Computed values

formula & system & method & remark & result \\
\hline
Mo(110) (clean surface) & C atom (bonded to 3 C and Ru; C-C 1.43 to 1.50 Å, C-Ru 2.16 Å) of intact adsorbed (2,4-dimethylpentadienyl)(ethylcyclopentadienyl)ruthenium, coverage = 0.89/nm2 & PBEsol ΔSCF on r2SCAN+rVV10 geometries & its lab check passed, but had no case like this; partly dissociated, with a bond stretched by over 18% & Fermi-referenced C 1s XPS binding energy calibrated to a single measured peak 284.66 eV \\
fully oxygen-covered TiN(111), with the O adatoms extending the N sublattice and a third of them carrying H & C atom (bonded to 3 H and Al; one of 2 alike) of intact adsorbed AlMe2Cl, coverage = 1.08/nm2 & PBEsol ΔSCF on r2SCAN+rVV10 geometries & its lab check passed, but had no case like this; an idealized termination; the hole is probably overscreened in this small cell & Fermi-referenced C 1s XPS binding energy calibrated to a single measured peak 283.81 eV \\
Ir(111) slab with a p(2×2) array of O adatoms in threefold fcc positions (¼ monolayer) & C atom (bonded to H, 2 C and Pt; one of 3 alike) of intact adsorbed Pt(MeCp)Me3, coverage = 0.98/nm2 & PBEsol ΔSCF on r2SCAN+rVV10 geometries & its lab check passed, but had no case like this & Fermi-referenced C 1s XPS binding energy calibrated to a single measured peak 284.54 eV \\
a-SiO$_2$ (4.1 OH/nm²) & C atom (in C3H6O; bonded to 3 H and C; C-C 1.51 Å) of reacted acetone (inserted into a surface Si-O bond), coverage = 0.69/nm2 & r2SCAN ΔSCF on r2SCAN+rVV10 geometries & its lab check passed, but had no case like this; one small patch, and a learned potential made the glass; the surface is metastable, as it has a lower form; other products may be lower & carbon 1s ionisation energy referred to the adsorbate-free surface's vacuum level after calibration against a single measured line 290.43 eV \\
a-Al$_2$O$_3$ (7.2 OH/nm²) & C atom (bonded to 3 H and Si; one of 3 alike) of intact adsorbed SiMe3F, coverage = 0.90/nm2 & PBEsol ΔSCF on r2SCAN+rVV10 geometries & its lab check passed, but had no case like this; one small patch, and a learned potential made the glass; the surface is metastable, as it has a lower form & carbon 1s ionisation energy referred to the adsorbate-free surface's vacuum level after calibration against a single measured line 289.92 eV \\
Ru(0001) (clean surface) & C atom (in C8H10O2Ru; bonded to 3 C and Ru; one of 2 alike) of the adsorbed product of the step Ru(dmbd)(CO)3 → Ru(dmbd)(CO)2* + CO* (dmbd = 2,3-dimethylbutadiene), coverage = 0.99/nm2 & r2SCAN ΔSCF on r2SCAN+rVV10 geometries & its lab check passed, but had no case like this; the product may have lower forms; a charge-transfer final state, so the main line may lie higher & Fermi-referenced C 1s XPS binding energy calibrated to a single measured peak 284.59 eV \\
bare monoclinic HfO2(001) & C atom (in CH3O; bonded to 3 H and O) of reacted MeOH (split into CH3O (on Hf) and H (on O)), coverage 0.95 per nm² & PBEsol ΔSCF on r2SCAN+rVV10 geometries & its lab check passed, but had no case like this; the surface is metastable, as it has a lower form; other products may be lower & carbon 1s ionisation energy referred to the adsorbate-free surface's vacuum level after calibration against a single measured line 291.72 eV \\
gaseous tricarbonyl(1,3-cyclohexadiene)ruthenium (Ru(chd)(CO)3) & C atom (bonded to O and Ru; one of 3 alike), isolated molecular species & r2SCAN ΔSCF on r2SCAN+rVV10 geometries & its lab check passed, but lacked some of these elements & E$_B$(C 1s) (E$_{vac}$ = 0, calibrated to one experimental line) 293.03 eV; C 1s core-level shift with respect to C bound to 4 H atoms in gaseous CH$_4$ 2.19 eV; C 1s BE shift, initial-state part (reference: C bonded to 4 H in gas-phase CH$_4$) 3.75 eV; C 1s final-state shift (screening part only) vs. C bonded to 4 H in CH$_4$(g) -1.56 eV \\
bare AlN (10-10) substrate & C atom (in C6H18HfN3; bonded to 3 H and N; C-N 1.48 Å; one of 5 alike) of the adsorbed product of the step Hf(NMe2)4 → Hf(NMe2)3* + NMe2*, coverage = 1.08/nm2 & HSE06 ΔSCF on r2SCAN+rVV10 geometries & its lab check passed, but had no case like this; the product may have lower forms & carbon 1s ionisation energy referred to the adsorbate-free surface's vacuum level after calibration against a single measured line 290.85 eV \\
clean CoSi$_2$(111) with the surface stacking sequence Si/Co/Si & C atom (bonded to O, and to Co of the surface) of intact adsorbed CO, coverage = 0.91/nm2 & r2SCAN ΔSCF on r2SCAN+rVV10 geometries & its lab check passed, but had no case like this & Fermi-referenced C 1s XPS binding energy calibrated to a single measured peak 285.99 eV \\
gaseous bis(tert-butylimido)bis(dimethylamido)tungsten (W(NtBu)2(NMe2)2) & C atom (bonded to 3 H and C; one of 6 alike), isolated molecule & r2SCAN ΔSCF on r2SCAN+rVV10 geometries & its lab check passed, but lacked some of these elements & E$_B$(C 1s) (E$_{vac}$ = 0, calibrated to one experimental line) 289.85 eV; C 1s core-level shift with respect to C bound to 4 H atoms in gaseous CH$_4$ -1.00 eV; C 1s BE shift, initial-state part (reference: C bonded to 4 H in gas-phase CH$_4$) 0.09 eV; C 1s final-state shift (screening part only) vs. C bonded to 4 H in CH$_4$(g) -1.09 eV \\
Rh(111) (clean surface) & C atom (in C4O4W; bonded to O and W, and to 3 Rh of the surface) of reacted W(CO)6 (split into C4O4W (on Rh) and 2 × CO (on Rh)), coverage = 1.01/nm2 & PBEsol ΔSCF on r2SCAN+rVV10 geometries & its lab check passed, but had no case like this; other products may be lower & Fermi-referenced C 1s XPS binding energy calibrated to a single measured peak 285.51 eV \\